Formula; Space group; Functional; Volume [Å³ per atom]
monoclinic Ti2Ta2Nb2C3; C2/m, no. 12; GGA-PBEsol; 13.4